First-principles data

## Rh3Mg2P [R-3m]
DFT-r2SCAN results
principal EFG component Vzz at the P site: -4.62 ×10²¹ V/m²
ηQ(P): 0.00

## MnZrSb2 [P-3m1]
DFT-r2SCAN results
principal EFG component Vzz at the Zr site: -5.64 ×10²¹ V/m²
ηQ(Zr): 0.00
absolute value of eQV_zz/h at the zirconium nucleus: 24.0 MHz
Zr NQR frequency ν_NQR (highest line): 7.20 MHz
principal EFG component Vzz at the Mn site: -2.89 ×10²¹ V/m²
ηQ(Mn): 0.00

## CrCs5Cl8 [Cmmm]
r2SCAN+U+rVV10 results
principal EFG component Vzz at the Cr site: 1.13 ×10²¹ V/m²
ηQ(Cr): 0.03
absolute value of eQV_zz/h at the chromium nucleus: 4.11 MHz
Cr NQR frequency ν_NQR (highest line): 2.06 MHz

## V3AsN [Cmcm]
DFT-r2SCAN results
principal EFG component Vzz at the As site: 3.31 ×10²¹ V/m²
ηQ(As): 0.14
absolute value of eQV_zz/h at the arsenic nucleus: 24.9 MHz
As NQR frequency ν_NQR (highest line): 12.5 MHz
principal EFG component Vzz at the N site: -1.47 ×10²¹ V/m²
ηQ(N): 0.06

## PdSiF6 [R-3]
DFT-r2SCAN results
principal EFG component Vzz at the Si site: -0.092 ×10²¹ V/m²
ηQ(Si): 0.00
principal EFG component Vzz at the F site: 14.4 ×10²¹ V/m²
ηQ(F): 0.32

## Zn2AgLa [Pnma]
DFT-r2SCAN results
principal EFG component Vzz at the La site: 5.74 ×10²¹ V/m²
ηQ(La): 0.84
absolute value of eQV_zz/h at the lanthanum nucleus: 28.6 MHz
La NQR frequency ν_NQR (highest line): 5.67 MHz
principal EFG component Vzz at the Ag site: -4.17 ×10²¹ V/m²
ηQ(Ag): 0.91

## Rh3Sc3Ge2As [P-62m]
DFT-r2SCAN results
principal EFG component Vzz at the Ge site: -4.61 ×10²¹ V/m²
ηQ(Ge): 0.00
absolute value of eQV_zz/h at the germanium nucleus: 21.8 MHz
Ge NQR frequency ν_NQR (highest line): 3.64 MHz
principal EFG component Vzz at the As site: -2.82 ×10²¹ V/m²
ηQ(As): 0.00

## Ga9K2Fr [I-4m2]
DFT-r2SCAN results
principal EFG component Vzz at the Fr site: -15.7 ×10²¹ V/m²
ηQ(Fr): 0.00
principal EFG component Vzz at the K site: -1.62 ×10²¹ V/m²
ηQ(K): 0.41
absolute value of eQV_zz/h at the potassium nucleus: 2.37 MHz
K NQR frequency ν_NQR (highest line): 1.22 MHz

## ScZrZn2 [P4/mmm]
DFT-r2SCAN results
principal EFG component Vzz at the Sc site: -0.89 ×10²¹ V/m²
ηQ(Sc): 0.00
absolute value of eQV_zz/h at the scandium nucleus: 4.76 MHz
Sc NQR frequency ν_NQR (highest line): 1.02 MHz
principal EFG component Vzz at the Zr site: 1.59 ×10²¹ V/m²
ηQ(Zr): 0.00

## RbCuCdF6 [Imma]
DFT-r2SCAN results
principal EFG component Vzz at the Rb site: -1.63 ×10²¹ V/m²
ηQ(Rb): 0.73
absolute value of eQV_zz/h at the rubidium nucleus: 5.28 MHz
Rb NQR frequency ν_NQR (highest line): 2.86 MHz
principal EFG component Vzz at the Cu site: 5.70 ×10²¹ V/m²
ηQ(Cu): 0.02

## UAgCsS3 [Cmcm]
r2SCAN+rVV10 results
principal EFG component Vzz at the Cs site: 7.67 ×10²¹ V/m²
ηQ(Cs): 0.08
absolute value of eQV_zz/h at the cesium nucleus: 0.636 MHz
Cs NQR frequency ν_NQR (highest line): 0.136 MHz
principal EFG component Vzz at the Ag site: -3.94 ×10²¹ V/m²
ηQ(Ag): 0.60

## Ga3Au2La [P6/mmm]
DFT-r2SCAN results
principal EFG component Vzz at the La site: 8.54 ×10²¹ V/m²
ηQ(La): 0.00
absolute value of eQV_zz/h at the lanthanum nucleus: 42.5 MHz
La NQR frequency ν_NQR (highest line): 9.11 MHz
principal EFG component Vzz at the Ga site: 3.15 ×10²¹ V/m²
ηQ(Ga): 0.56

## BiInPo [Pnma]
r2SCAN+rVV10 results
principal EFG component Vzz at the In site: -11.6 ×10²¹ V/m²
ηQ(In): 0.05
absolute value of eQV_zz/h at the indium nucleus: 217 MHz
In NQR frequency ν_NQR (highest line): 36.2 MHz
principal EFG component Vzz at the Bi site: -15.5 ×10²¹ V/m²
ηQ(Bi): 0.07

## RhMnO4 [P2_1/c]
r2SCAN+U results
principal EFG component Vzz at the Mn site: 1.94 ×10²¹ V/m²
ηQ(Mn): 0.45
absolute value of eQV_zz/h at the manganese nucleus: 15.5 MHz
Mn NQR frequency ν_NQR (highest line): 4.48 MHz
principal EFG component Vzz at the Rh site: -8.10 ×10²¹ V/m²
ηQ(Rh): 0.43

## barylite (Be2BaSi2O7) [Pnma]
DFT-r2SCAN results
principal EFG component Vzz at the Ba site: -5.52 ×10²¹ V/m²
ηQ(Ba): 0.34
absolute value of eQV_zz/h at the barium nucleus: 31.5 MHz
Ba NQR frequency ν_NQR (highest line): 16.1 MHz
principal EFG component Vzz at the Be site: -0.22 ×10²¹ V/m²
ηQ(Be): 0.45

## Tc2O3Br4 [C2/m]
r2SCAN+rVV10 results
principal EFG component Vzz at the Tc site: -14.1 ×10²¹ V/m²
ηQ(Tc): 0.48
absolute value of eQV_zz/h at the technetium nucleus: 43.8 MHz
Tc NQR frequency ν_NQR (highest line): 7.17 MHz